Crystal, Space group, System, Method, Result
H-phase AlTi₂N, -, -1% [11̄00] uniaxial strain, PBEsol, lowest Γ-point phonon frequency excluding acoustic modes (imaginary reported as negative) 105.7 cm-1
Li₄W₃Ta₃, Amm2, -, r2SCAN, electronic density of states near the Fermi level (within about 0.4 eV) 0.761 states/eV per atom; highest Γ-point phonon frequency of the simulation cell 409.9 cm-1